Computed values

According to harmonic transition-state theory on r2SCAN+rVV10//rev-vdW-DF2, the reaction Ru(CH2CHCH2)2* → Ru(CH2CHCH2)(CH2CCH2)* + H* on Ru(0001) (remark: the same calculation in rev-vdW-DF2 missed its lab check on barriers; the barrier may be far too high, as the path may not begin at the reactant's lowest pose) has a log₁₀ of the forward rate constant kf (s⁻¹) at 200 °C of 7.1, a log₁₀ of the forward rate constant kf (s⁻¹) at 300 °C of 8.3, a log₁₀ of the forward rate constant kf (s⁻¹) at 400 °C of 9.0 and a common logarithm of the rate constant of the back reaction in s⁻¹ per site, at 300 °C and unit coverages of 3.4. According to harmonic transition-state theory on r2SCAN+rVV10//rev-vdW-DF2, the Mo(321) surface reaction H* + AlI* → HI* + Al* (remark: the same calculation in rev-vdW-DF2 missed its lab check on barriers; no saddle, and the path may rise further) has a lg(kf/s⁻¹) at 200 °C, site-normalised, unit coverages of -11.6, a lg(kf/s⁻¹) at 300 °C, site-normalised, unit coverages of -7.2 and a lg(kf/s⁻¹) at 400 °C, site-normalised, unit coverages of -4.1.